{"compound": "SrNi₂(PO₄)₂·2H₂O", "space_group": "C2/m, monoclinic", "method": "HSE06", "optical dielectric constant": 2.93, "index of refraction": 1.71, "optical birefringence": 0.045, "sub-gap reflectivity R": 0.069, "electronic polarizability αe [Å³ per formula unit]": 16.9}
{"compound": "AgMgGaF₆", "space_group": "P3̄1c, trigonal", "method": "r2SCAN", "one-dimensional rms displacement of Ag atoms at 298 K [Å]": 0.127, "one-dimensional rms displacement of Mg atoms at 298 K [Å]": 0.112, "one-dimensional rms displacement of Ga atoms at 298 K [Å]": 0.104, "one-dimensional rms displacement of F atoms at 298 K [Å]": 0.131}
{"compound": "InPS₄", "space_group": "I4̄, tetragonal", "method": "r2SCAN", "one-dimensional rms displacement of In atoms at 298 K [Å]": 0.120, "one-dimensional rms displacement of P atoms at 298 K [Å]": 0.107, "one-dimensional rms displacement of S atoms at 298 K [Å]": 0.130}
{"compound": "MgMn₂WO₆", "space_group": "P2₁/c, monoclinic", "method": "r2SCAN+U", "phonon free energy Fph(50 K) [meV atom⁻¹]": 64, "phonon free energy Fph(100 K) [meV atom⁻¹]": 62, "phonon free energy Fph(200 K) [meV atom⁻¹]": 53, "phonon free energy Fph(298 K) [meV atom⁻¹]": 35, "phonon free energy Fph(600 K) [meV atom⁻¹]": -54, "phonon free energy Fph(1000 K) [meV atom⁻¹]": -229}